Calculated properties

rMS-RPBEl gives Mo₂IrNi [P4/mmm] an atomic volume of 13.8 Å³ per atom.

AM05 gives MoPd₃ [I4/mmm] an atomic volume of 14.4 Å³ per atom.

DFT (PBEsol) predicts that Ca2AgZn3 [R-3m] has an atomic volume of 19.6 Å³ per atom.

SevenNet-l3i5 (machine-learned potential) gives Ga₇P₃Bi₃Sb [R3m] an atomic volume of 26.6 Å³ per atom.

hybrid DFT (HSE06) gives VPSe [Immm] (remark: doubtful) an atomic volume of 15.2 Å³ per atom.

PET-OMat-S (machine-learned potential) predicts that ordered Zn₀.₅Hg₀.₅Te [Pmn2₁] (at p = 1 GPa) has an atomic volume of 32.2 Å³ per atom.

hybrid DFT (HSE06) gives RbAgS [P63/mmc] an atomic volume of 27.5 Å³ per atom.

MS1 predicts that HfMoNi₆ [P6̄m2] has an atomic volume of 11.9 Å³ per atom.

HSE12 predicts that NiSbAs [Pmn2₁] has an atomic volume of 18.2 Å³ per atom.

DFT (PBEsol) predicts that CuAu-ordered GaAlN2 [P-4m2] (at 4 GPa) has an atomic volume of 10.7 Å³ per atom.

DFT (r2SCAN) gives PtRh2Al4 [Cmmm] an atomic volume of 14.9 Å³ per atom.

DFT (r2SCAN) gives ZrFe₅ [F4̄3m] (at p = 5 GPa) an atomic volume of 13.2 Å³ per atom.